Simulation summary

HfO<sub>2</sub> [No. 29], scandium-carbon pair (Sc<sub>Hf</sub>–C<sub>O</sub>), charge 0, spin 1/2, on the O site with 3 Hf at a mean 2.10 Å, about C1 symmetry, nucleus: Hf with 6 O at 2.08 to 2.31 Å and 1 C at 2.35 Å, 2.35 Å from the atom with the most spin by r²SCAN on HSE06 geometries (remark: this charge is never the stable one; the electron may be partly the host's own; the isotropic part lacks core polarization) -> isotropic component of the ¹⁷⁷Hf hyperfine tensor 99.5 MHz, ¹⁷⁷Hf dipolar HFC A<sub>dip</sub> (A∥ = A<sub>iso</sub> + 2A_dip) 7.40 MHz